DFT results

| crystal | system | theory | remark | change in the same atom's Si 2p binding energy on introducing the defect [eV] |
|---|---|---|---|---|
| SiO2 on Si(001) under 1.5% biaxial tension | Si atom (bonded to 4 O at 1.62 to 1.64 Å; 5.4 Å from the defect's centre; 4.0 Å into the amorphous SiO2 from the interface) at interstitial H (charge +1; 4.7 Å into the amorphous SiO2 from the interface) in a stack | HSE06 ΔSCF | atoms' shifts narrowly missed their lab check; one small model of the interface; the frozen core made Si's shifts 12% too large in test molecules | 0.53 |